First-principles data

| Formula | Symmetry | Case | Functional | Remark | Result |
|---|---|---|---|---|---|
| NbW$_{2}$Mo$_{8}$ | No. 12 | (110)-oriented surface, slab thickness = 8.3 Å | r2SCAN+SOC | - | electronic density of states near the Fermi level (within about 0.2 eV) 0.837 states/eV per atom |
| Nb2B3 | Cmcm | - | DFT-HSE06 | - | electronic density of states near the Fermi level (within about 0.2 eV) 0.233 states/eV per atom |
| Y$_{2}$Cu$_{2}$Ga | No. 65 | - | DFT-HSE06 | - | electronic density of states near the Fermi level (within about 0.2 eV) 0.437 states/eV per atom |
| RbEuS2 | R-3m | (11-20) surface, 6.2 Å film | DFT-PBEsol | - | electronic density of states near the Fermi level (within about 0.2 eV) 1.397 states/eV per atom; spin polarization ratio near the Fermi energy 99.94 % |
| TaW6 | I4/mmm | - | r2SCAN+SOC | - | electronic density of states near the Fermi level (within about 0.2 eV) 0.310 states/eV per atom |
| LaZn2GaGe | Imm2 | - | DFT (LDA) | - | electronic density of states near the Fermi level (within about 0.2 eV) 0.281 states/eV per atom |
| CoCuSnBi | No. 156 | - | BEEF-vdW | - | electronic density of states near the Fermi level (within about 0.2 eV) 0.638 states/eV per atom; average band velocity magnitude at E$_{F}$ 4.870 10⁵ m/s |
| Ru$_{3}$Ir | No. 44 | (100)-oriented surface, slab thickness = 6.8 Å | DFT (LDA) | - | electronic density of states near the Fermi level (within about 0.2 eV) 1.326 states/eV per atom |
| triclinic RhBi$_{2}$ | - | (010)-oriented surface, slab thickness = 12.8 Å | DFT-r2SCAN | - | electronic density of states near the Fermi level (within about 0.2 eV) 0.430 states/eV per atom |
| Ta$_{6}$W$_{5}$Al | No. 71 | (001)-oriented surface, slab thickness = 13.6 Å | r2SCAN+rVV10 | - | electronic density of states near the Fermi level (within about 0.2 eV) 0.696 states/eV per atom |
| WSi$_{2}$C$_{3}$ | - | (010) thin film, roughly 14 angstroms thick, using the ordered phase's crystallographic axes | HISS | - | electronic density of states near the Fermi level (within about 0.2 eV) 0.182 states/eV per atom |
| IrSn$_{2}$ | - | (311) thin film, around 8 angstroms thick, outermost tin swapped out for gallium | DFT-HSE06 | - | electronic density of states near the Fermi level (within about 0.2 eV) 0.435 states/eV per atom |
| Bi$_{2}$SbTe | No. 166 | (11$\bar{2}$0)-oriented surface, slab thickness = 9.2 Å | DFT-r2SCAN | doubtful | electronic density of states near the Fermi level (within about 0.2 eV) 0.397 states/eV per atom |
| Pt2Cu | - | (0001) film, about 13 Å thick | PBEsol+SOC | - | electronic density of states near the Fermi level (within about 0.2 eV) 0.991 states/eV per atom |
| Hf$_{3}$Pd$_{2}$NiGaAl$_{2}$ | No. 38 | (010)-oriented surface, slab thickness = 6.1 Å | DFT-r2SCAN | - | electronic density of states near the Fermi level (within about 0.2 eV) 0.791 states/eV per atom |
| ScInAl | No. 187 | - | N12-SX | - | electronic density of states near the Fermi level (within about 0.2 eV) 0.310 states/eV per atom; average band velocity magnitude at E$_{F}$ 6.793 10⁵ m/s |
| ordered Ta$_{0.5}$Nb$_{0.5}$W | No. 225 | (110)-oriented surface, slab thickness = 11.3 Å | WC | - | electronic density of states near the Fermi level (within about 0.2 eV) 0.804 states/eV per atom |
| CoPtZn$_{2}$ | No. 225 | - | DFT-HSE06 | - | electronic density of states near the Fermi level (within about 0.2 eV) 0.286 states/eV per atom; average band velocity magnitude at E$_{F}$ 7.694 10⁵ m/s |
| CaPtZnAl$_{2}$ | No. 107 | (100)-oriented surface, slab thickness = 10.3 Å | DFT-HSE06 | - | electronic density of states near the Fermi level (within about 0.2 eV) 0.444 states/eV per atom |
| Hf$_{6}$AgSb$_{2}$ | No. 189 | - | DFT-HSE06 | - | electronic density of states near the Fermi level (within about 0.2 eV) 0.481 states/eV per atom |
| Pt$_{2}$SnBi | No. 187 | (11$\bar{2}$0)-oriented surface, slab thickness = 10.6 Å | DFT-HSE06 | doubtful | electronic density of states near the Fermi level (within about 0.2 eV) 0.365 states/eV per atom |
| HfTi$_{2}$C$_{2}$N | No. 156 | (11$\bar{2}$0)-oriented surface, slab thickness = 6.2 Å | DFT-r2SCAN | - | electronic density of states near the Fermi level (within about 0.2 eV) 0.516 states/eV per atom |
| ScHf$_{2}$Zr$_{3}$N$_{6}$ | No. 12 | (010)-oriented surface, slab thickness = 9.6 Å | r2SCAN+SOC | - | electronic density of states near the Fermi level (within about 0.2 eV) 0.406 states/eV per atom |
| Ti2CrRh | P4/mmm | (110) surface, 8.5 Å film | DFT-PBEsol | - | electronic density of states near the Fermi level (within about 0.2 eV) 1.080 states/eV per atom; spin polarization ratio near the Fermi energy -20.39 %; maximum local spin moment 1.808 μB |